Formula; System; Theory; d(H–F) for the bond formed by the reaction [Å]; Mayer bond index of the H-F bond that the reaction creates
the reactant complex of the gas-phase protolysis PtF6 + HBr → PtBrF5 + HF; triplet; ωB97X-D3(BJ); 2.46; 0.00